We ran ωB97M-V/SMD//B3LYP-D4 with no outer waters on [MoO2(HPO4)(H2PO4)(OH)(H2O)]²⁻(aq) (distorted octahedral, singlet, ligand bound by 2 phosphoryl O, protonated at phosphoryl O ×3; ligand, in any protonation state: phosphate) and found that its intrinsic atomic orbital (IAO) charge of the Mo atom is 1.87 e, its q_IAO(H2PO4 ligand) is -0.81 e, its q_IAO(HPO4 ligand) is -1.46 e, its average oxo ligand charge (IAO) is -0.60 e, its IAO charge on the hydroxide ligand is -0.40 e and its aqua ligand charge (IAO) is 0.01 e.

We ran ωB97M-V/SMD//B3LYP-D4 with no outer waters on [MoO2(C6H4NO2)(OH)(H2O)](aq) (distorted octahedral, singlet, ligand bound by 1 carboxyl O and 1 ring N; ligand, in any protonation state: picolinate) and found that its intrinsic atomic orbital (IAO) charge of the Mo atom is 1.86 e, its intrinsic atomic orbital charge on the picolinate ligand is -0.41 e, its aqua ligand charge (IAO) is 0.12 e, its IAO charge on the hydroxide ligand is -0.37 e, its average oxo ligand charge (IAO) is -0.60 e and its maximum hydrogen IAO charge is 0.435 e.

When aqueous [MoCl2(OH)4]²⁻ (octahedral, triplet) is calculated with ωB97M-V/SMD//B3LYP-D4 with no outer waters, the intrinsic atomic orbital (IAO) charge of the Mo atom is 1.54 e, the ⟨q_IAO⟩ of the Cl ligands is -0.63 e, the mean IAO partial charge on the OH ligands is -0.57 e, the maximum hydrogen IAO charge is 0.371 e and the Mo spin population is 1.90.

When [MoO(NH2OH)(OH)3](aq) (distorted square pyramidal, doublet, ligand bound by 1 O on N, protonated at amine N; ligand, in any protonation state: hydroxylamine) is calculated with ωB97M-V/SMD//B3LYP-D4 with no outer waters, the intrinsic atomic orbital (IAO) charge of the Mo atom is 1.81 e, the q_IAO(NH2OH ligand) is 0.30 e, the mean IAO partial charge on the OH ligands is -0.49 e, the net charge on the oxo O atom from IAO population analysis is -0.66 e, the maximum hydrogen IAO charge is 0.402 e and the Mo spin population is 0.98.